Simulation summary

Calculations on YMn2Al5 (#139) with r2SCAN meta-GGA yield a density of states at the Fermi energy of 0.31 per eV per atom.
With r2SCAN meta-GGA, we obtain for V3WFe2 (Cmmm) a density of states at the Fermi energy of 0.73 per eV per atom.
Calculations on Ag3Ga2Sn2 (#2) with r2SCAN meta-GGA yield a density of states at the Fermi energy of 0.33 per eV per atom.
Calculations on Sc2Pd4ZnSn (#166) with r2SCAN meta-GGA yield a density of states at the Fermi energy of 0.34 per eV per atom.
Calculations on ordered Ta0.75Nb0.25Mn (#47) with r2SCAN meta-GGA yield a density of states at the Fermi energy of 0.23 per eV per atom.
Calculations on Sr3Rh2Sn4 (C2/m) with r2SCAN meta-GGA yield a density of states at the Fermi energy of 0.56 per eV per atom.
Calculations on SrGa2Si2 (#164) with r2SCAN meta-GGA yield a density of states at the Fermi energy of 0.16 per eV per atom.
With r2SCAN meta-GGA, we obtain for HfNb3Cr8 (#156) a density of states at the Fermi energy of 0.58 per eV per atom.
Calculations on ZrCu6Zn6 (Immm) with r2SCAN meta-GGA yield a density of states at the Fermi energy of 0.44 per eV per atom.
With r2SCAN meta-GGA, we obtain for Y3MgCu3 (Cmcm) a density of states at the Fermi energy of 0.79 per eV per atom.
Calculations on BaIn4Ga3 (#123) with r2SCAN meta-GGA yield a density of states at the Fermi energy of 0.25 per eV per atom.
Calculations on CrAl (#129) with r2SCAN meta-GGA yield a density of states at the Fermi energy of 0.36 per eV per atom.
Calculations on Co3Rh (#25) with r2SCAN meta-GGA yield a density of states at the Fermi energy of 0.65 per eV per atom.
With r2SCAN meta-GGA, we obtain for Mg2Zr3NiIr2Al (#38) a density of states at the Fermi energy of 0.69 per eV per atom.
With r2SCAN+U, we obtain for NiCrAsO6 (#102) a density of states at the Fermi energy of 0.15 per eV per atom.
With r2SCAN meta-GGA, we obtain for Zr5Ga2Ge (I4/mcm) a density of states at the Fermi energy of 0.68 per eV per atom.
Calculations on CaGa2Al4 (#136) with r2SCAN meta-GGA yield a density of states at the Fermi energy of 0.23 per eV per atom.
With r2SCAN+rVV10, we obtain for Sr2CaInN (#123) a density of states at the Fermi energy of 0.46 per eV per atom.
With r2SCAN meta-GGA, we obtain for YNi3CuAl (#10) a density of states at the Fermi energy of 0.60 per eV per atom.
With r2SCAN+rVV10, we obtain for Y5AsTe5 (#12) a density of states at the Fermi energy of 0.33 per eV per atom.
Calculations on FePd8Au3 (#2) with r2SCAN meta-GGA yield a density of states at the Fermi energy of 0.57 per eV per atom.
With r2SCAN meta-GGA, we obtain for Ca3Zn2Al9 (#71) a density of states at the Fermi energy of 0.31 per eV per atom.
Calculations on YRh5SnP2 (#123) with r2SCAN meta-GGA yield a density of states at the Fermi energy of 0.29 per eV per atom.
Calculations on Zr4O (#148) with r2SCAN meta-GGA yield a density of states at the Fermi energy of 0.34 per eV per atom.